{"compound": "atomic chlorine adsorbed as a layer on Al-terminated Ni₂Al₃(10-11)", "system": "slab area 1.21 × 10⁻¹⁴ cm² per cell", "method": "r2SCAN+rVV10//rev-vdW-DF2", "remark": "not checked against measurements", "mean formation energy per adsorbate (0.8 per nm², against Cl2(g)) [eV]": -3.14, "mean formation energy per adsorbate (4.1 per nm², against Cl2(g)) [eV]": -2.95, "mean formation energy per adsorbate (5.8 per nm², against Cl2(g)) [eV]": -2.83, "mean formation energy per adsorbate (8.3 per nm², against Cl2(g)) [eV]": -2.67, "mean formation energy per adsorbate (9.9 per nm², against Cl2(g)) [eV]": -2.56, "mean formation energy per adsorbate (10.8 per nm², against Cl2(g)) [eV]": -2.45}
{"compound": "gaseous ZnCl(dmp)", "system": "name: chloro(3-dimethylaminopropyl)zinc", "method": "binary-encounter-Bethe (BEB) theory on Hartree-Fock orbitals with an ωB97M-V threshold", "remark": "this method missed its lab check", "peak total electron-impact ionization cross section [Å²]": 20.5}
{"compound": "silicon-rich amorphous SiN:H network in which H makes up 13% of the atoms (Si₅₂N₅₆H₁₆ cell)", "system": "reaction Si-H + NH3 → Si-NH2 + H2 of one molecule with one Si-H bond, r(Si–H) = 1.49 Å, one bond selected for low E_TS, attacked Si CN = 2 (H) + 2 (N), leaving H CN = 1 (Si)", "method": "rev-vdW-DF2 on r2SCAN+rVV10 geometries", "remark": "barely checked against measurements; the glass is a bond-switching model; other bonds change too; probably about 0.2 eV too low, to judge by coupled cluster on molecules", "transition-state energy (relative to the free gas and the empty glass) [eV]": 0.75, "activation barrier (from the molecule's lowest state beside the bond) [eV]": 0.93}
{"compound": "gas-phase dissociative electron attachment e⁻ + ScCp2(SiH3) → ScCp(SiH3) + Cp⁻", "method": "B2GP-PLYP-D3(BJ)//ωB97X-D3(BJ)", "remark": "not checked against measurements", "thermochemical threshold energy at 0 K [eV]": 2.89}
{"compound": "diamond cubic silicon", "space_group": "Fd-3m", "system": "Cr–Au complex (Crᵢ–Au_Si), charge +1, spin 1, about C3v symmetry, nucleus: Cr with 9 Si at 2.49 to 2.77 Å and 1 Au at 2.59 Å, part of the defect and with the most spin", "method": "HSE06 hybrid DFT", "remark": "transition-metal guests' couplings missed their lab check; may be spin-contaminated; the orbital term is left out, and may be large", "principal ⁵³Cr hyperfine value (smallest in size) [MHz]": 41.9, "principal ⁵³Cr hyperfine value (middle in size) [MHz]": 41.9, "principal ⁵³Cr hyperfine value (largest in size) [MHz]": 49.8, "core-polarization part of the isotropic ⁵³Cr hyperfine coupling [MHz]": 101}
{"compound": "SiFN(CH₃)₂* → SiN(CH₃)₂* + F* on Si-terminated ZrSi₂(021) (c < a < b)", "method": "RPBE//rev-vdW-DF2", "remark": "not checked against measurements", "reaction energy (each species adsorbed separately) [eV]": -0.40}
{"compound": "RhH(CO)₄* on CO-precovered Rh(111), 6.0 CO nm⁻²", "system": "slab area 1.01 × 10⁻¹⁴ cm² per cell", "method": "r2SCAN+rVV10//rev-vdW-DF2", "remark": "the same calculation in rev-vdW-DF2 missed its lab check on clean surfaces; a ligand is bound by another atom than usual; an adsorbed state may be short-lived; it may split as it lands; the slab's lower magnetic state isn't used", "adsorption energy (negative if bound) [eV]": -3.94}
{"compound": "aqueous Sn(OH)₃-OSn(OH)₃ + HF reaction (Sn–O cleavage, SnO₂ cluster model)", "system": "4 extra explicit H2O, [etchant] = 1 M, incoming ligand coordinates to the metal first", "method": "ωB97M-V/SMD//B3LYP-D4", "remark": "this method missed its lab check; includes the metal's uptake of water; the metal may hold too few waters; forms with a further bridge, which can be much lower, were left out", "Gibbs energy of the product complex relative to the separated reactants (25 °C) [kJ/mol]": -110.7}
{"compound": "substitutional Pd at the Al site 4.4 Å below the Al/Ir-terminated IrAl(110) surface", "method": "rev-vdW-DF2", "height of Pd above the clean surface's top atoms [Å]": -4.39, "displacement of Pd from the lattice site [Å]": 0.00, "distance from Pd to the nearest Ir [Å]": 2.64, "distance from Pd to the nearest Al [Å]": 2.96, "Bader charge of Pd [e]": -0.18, "largest displacement of a host atom [Å]": 0.10}
{"compound": "amorphous In-Ga-Zn oxide (In:Ga:Zn = 2:1:3)", "system": "In atom (neighbours O at 2.06, 2.09, 2.21, 2.36 and 2.41 Å; H at 1.86 Å; nearest metal Zn at 3.11 Å; 1.86 Å from the defect) at interstitial H (charge -1; as H on metal; nearest metals In at 1.9 Å, In at 2.5 Å, In at 2.5 Å, Zn at 2.5 Å and Ga at 2.7 Å)", "method": "r2SCAN meta-GGA", "remark": "such values missed their lab check, which had only other elements; a learned potential made the glass; usually not the lowest form at this charge", "quadrupole coupling C_Q of ¹¹⁵In [MHz]": 338, "field-gradient asymmetry η": 0.51}
{"compound": "amorphous In-Zn-O with In:Zn = 1:2", "system": "O atom (bonded to 1 In and 3 Zn; 3.45 Å from the defect) at an O vacancy (charge +2; the missing O was bonded to 3 Zn; nearest metals Zn at 2.1 Å, Zn at 2.2 Å, Zn at 2.8 Å, Zn at 2.8 Å and Zn at 3.2 Å)", "method": "r2SCAN meta-GGA", "remark": "not checked against measurements; a learned potential made the glass; without the cell's charged background, about 0.2 eV higher per unit of positive charge; with the core hole its sign may differ", "initial-state O 1s binding-energy shift (relative to its element's mean in the defect-free film) [eV]": 0.27, "initial-state O 1s binding-energy shift (relative to the same atom without the defect) [eV]": -0.03}
{"compound": "baddeleyite (zirconium dioxide)", "system": "Ge–Ge complex (Ge_Zr–Ge_Zr), charge +1, spin 1/2, about Ci symmetry, nucleus: Zr with 7 O at 2.01 to 2.31 Å, 2.26 Å from the atom with the most spin, mean of 2 alike", "method": "PBEsol on HSE06 geometries", "remark": "the isotropic part lacks core polarization", "axial ⁹¹Zr hyperfine coupling b (A∥ = a + 2b) [MHz]": -1.03}
{"compound": "interstitial oxygen near the interface between amorphous HfO₂ and the underlying amorphous InGaZn₄O₇", "system": "d = 0.3 Å from interface 2 into the a-HfO₂, bonded to 1 O (charge +2), bonded to 1 Hf, 1 In and 1 Zn (charge -2)", "method": "TASK", "remark": "one site in one model; includes a wider rearrangement of the stack; the defect moves or rebonds away from this site; not converged with the cell's size; its depth differs with its charge; the same calculation in HSE06 missed its lab check", "effective correlation energy U (charge +1) [eV]": 1.05, "effective correlation energy U (charge 0) [eV]": 0.01}
{"compound": "Ge at the Mo(110)/TiN(001) coincidence interface", "system": "areal solute density 1/0.84 nm⁻², commensurate 12:10 surface cells, θ = 26.2°, ε(TiN) = -1.9%, -4.1%", "method": "r2SCAN meta-GGA", "remark": "not checked against measurements; an idealized interface, with no sites tried inside the TiN; the fracture surfaces are metastable", "free-surface segregation energy from a substitutional site in bulk Mo (negative if bound) (solute on the Mo fracture surface) [eV]": -3.00}
{"compound": "pristine (10-10) facet of AlN", "system": "reaction AsH3(g) → AsH2* + H* (dissociative adsorption; AsH2 goes to the Al atom and H to the N atom) at two top atoms that face each other across a trough (bare Al and bare N), simulation box cross-sectional area: 1.23 nm2", "method": "r2SCAN+rVV10", "zero-point correction to the activation barrier (from the adsorbed state) [eV]": -0.08, "zero-point correction to the transition-state energy (relative to the separated reactants) [eV]": -0.01, "zero-point correction to the adsorption energy before reaction [eV]": 0.07, "zero-point correction to the reaction energy (from the separated reactants to the product) [eV]": 0.10}
{"compound": "SiH2(NEt2)2 adsorbed on bare Ti(0001)", "system": "coverage 0.64 per nm², reacted: split into SiC8H20N2 (on Ti) and 2 × H (on Ti), 1 Si-H and 1 C-H bonds opened", "method": "rev-vdW-DF2", "remark": "the same calculation in r2SCAN+rVV10 missed its lab check", "reactive adsorption energy from the gas (negative if exothermic) [eV]": -4.69}